Fe2Sn13 in P-1 by r2SCAN => bulk elastic modulus 41 GPa